Crystal	Space group	System	Method	Remark	Result	observed
hexagonal Ag2V3S6Te	P-62m	-	PBEsol	-	formation energy -0.83 eV/atom	-
hexagonal NbRh6Ge6	P6/mmm	-	PBEsol	-	density of states within about 0.4 eV of the Fermi level 0.473 states/eV per atom	-
silver	-	+1.2% uniaxial strain along [110]	EAM (force field)	-	energy relative to the unstrained cell 0.607 meV/atom; uniaxial stress, positive in tension 0.927 GPa	-
zinc-blende TaN	F-43m	-	PBE	-	density of states within about 0.2 eV of the Fermi level 0.625 states/eV per atom; mean Fermi velocity 3.881 10⁵ m/s	-
tetragonal AuBiO2	P4mm	-	PBE+U+D3	-	mean Fermi velocity 2.266 10⁵ m/s	-
trigonal SnVS3Se	P3m1	-	PBE	-	calculated band gap 0.00 eV	-
Al5PAs4	I-4	-4.5% biaxial strain in the (001) plane	WC	-	calculated band gap 0.96 eV	-
w-boron nitride	-	+1.5% uniaxial strain along [0001]	HSE06@PBE	-	calculated band gap 6.50 eV	unstrained BN (phase not stated): band gap = 6.4 eV (300 K, indirect)
trigonal SnWS2Se2	P3m1	-	r²SCAN+rVV10	-	bulk modulus 42 GPa	-
hexagonal Ru2B3	P6_3/mmc	+0.5% biaxial strain in the (0001) plane	PBEsol	without LO-TO splitting	highest zone-center phonon 724 cm-1	-
W3S4Se2	-	two-dimensional crystal, -1.2% biaxial strain in its plane	PBEsol	doubtful	electron effective mass 0.61 m_e	-
rhombohedral NaCuNb2O6	R3	-	PBEsol	doubtful	electron effective mass 1.32 m_e	-
FeRh2Pd	P4mm	-	PET-OMat-S (machine-learned potential)	without LO-TO splitting	highest zone-center phonon 231 cm-1	-
orthorhombic SbTaCl8	Cmmm	-	PBE+D3(BJ)	-	hole mass (harmonic mean over directions) 0.838 m_e	-
orthorhombic sodium chromate	Cmcm	-	LDA	doubtful	electron effective mass 3.66 m_e	-
orthorhombic Pd2NiBi	Pmma	-	PBE	-	magnetic moment 0.00 μB/atom	-
wurtzite boron phosphide	P6_3mc	-	GW (G0W0@PBEsol)	-	calculated band gap 1.62 eV	BP (F-43m): band gap = 2.1 eV (indirect)
monoclinic TaZrTi2N4	C2/m	on the lattice of HfZrTi2N4	r²SCAN	-	density of states within about 0.2 eV of the Fermi level 0.417 states/eV per atom	-
monoclinic PtSn3S5Se3	Pm	-	MACE-MPA-0+D3(BJ) (machine-learned potential)	-	shear modulus (Hill average) 23.55 GPa; Young's modulus (Hill average) 59.26 GPa; Poisson's ratio (Hill average) 0.258	-
trigonal WMoS3Se	P3m1	-1% biaxial strain in the (0001) plane	LDA	-	calculated smallest direct gap 1.268 eV	-
PbZrO2Se	P4/mmm	at 5 GPa	TPSS	-	calculated smallest direct gap 1.052 eV	-
monoclinic HfTiMo2C4	C2/m	-2% uniaxial strain along [010]	PBE	-	volume 10.7 Å³/atom	-
tetragonal K2CoAs2O7	P-42_1m	-	PBE+U	-	formation energy -1.89 eV/atom	-
rhombohedral bismuth monotelluride	R-3m	-	WC	-	density of states within about 0.2 eV of the Fermi level 0.670 states/eV per atom	-
trigonal MgZnO2	P-3m1	+2.4% uniaxial strain along [11-20], other dimensions held	r²SCAN+D3(BJ)-ATM	-	hole mass (harmonic mean over directions) 1.333 m_e; energy relative to the unstrained cell 5.381 meV/atom; uniaxial stress, positive in tension 7.420 GPa	-
monoclinic SnSi2O6	C2	-	rigid-ion Morse (force field)	doubtful: it relaxed to a cell whose proportions differ from the given one's by over 8%	volume 14.8 Å³/atom	-
TaNbCo6	P-6m2	-1.2% uniaxial strain along [0001]	PET-OMat-S (machine-learned potential)	-	volume 12.0 Å³/atom	-
Cs2CuF4	I4/mmm	-	PBE	-	density of states within about 0.2 eV of the Fermi level 0.146 states/eV per atom; spin polarisation near the Fermi level -98.85 %; largest spin moment on one atom 0.710 μB	-
orthorhombic KLaTi2O6	Pmm2	+1.8% shear strain between [001] and [010]	PBEsol	-	mean distance to the nearest neighbour 2.086 Å; shortest distance from O to its first shell of neighbours 1.903 Å; longest distance from O to its first shell of neighbours 2.000 Å	-
trigonal Au3Cu3In2Sn	P3m1	on the lattice of Au3Ag3In2Sn	PBE	-	calculated band gap 0.00 eV	-
rhombohedral RuCo3Si4	R3	+1.5% biaxial strain in the (10-10) plane	PBEsol	-	calculated band gap 0.00 eV	-
trigonal MgZn5O6	P3m1	+1% biaxial strain in the (0001) plane	HSE06@PBE	-	calculated smallest direct gap 2.806 eV	-